Computed values

formula, symmetry, method, volume per atom [Å3/atom]
Mn₂TcF₆ (manganese technetium fluoride), "P-31m, No. 162", r2SCAN+U, 14
Ho-Tl compound Ho₅Tl₃, "I4/mcm, No. 140", DFT-r2SCAN, 28
AgBr₉ (silver bromide), "C2, No. 5", r2SCAN+rVV10, 30
LaV₂B₆ (lanthanum vanadium boride), "Immm, No. 71", DFT-PBE, 10